Q: What does HSE06 give for a tantalum atom occupying a hafnium lattice site neighboring a hydrogen interstitial defect in HfO2 [Pca2_1] (charge -3, spin 1/2, about C1 symmetry, nucleus: O with 3 Hf at 2.10 to 2.24 Å and 1 Ta at 2.33 Å, 2.33 Å from the atom with the most spin) (remark: the electron may be partly the host's own)?
A: The principal component of A(¹⁷O) with the smallest absolute value is -5.85 MHz, the ¹⁷O principal hyperfine coupling constant (middle by magnitude) is -6.64 MHz, the oxygen-17 hyperfine interaction tensor eigenvalue farthest from zero is -16.0 MHz and the core-polarization contribution to the ¹⁷O isotropic hyperfine coupling constant is 1.60 MHz.

Q: What does HSE06 give for an oxygen divacancy in theta-Al2O3 (charge +1, spin 1/2, on the O site with 3 Al at a mean 1.83 Å and the O site with 3 Al at a mean 1.79 Å, about C1 symmetry, nucleus: O with 3 Al at 1.76 to 1.84 Å, 3.47 Å from the atom with the most spin) (remark: this charge is never the stable one)?
A: The principal component of A(¹⁷O) with the smallest absolute value is -13.2 MHz, the ¹⁷O principal hyperfine coupling constant (middle by magnitude) is -13.2 MHz, the oxygen-17 hyperfine interaction tensor eigenvalue farthest from zero is -20.8 MHz and the core-polarization contribution to the ¹⁷O isotropic hyperfine coupling constant is 1.68 MHz.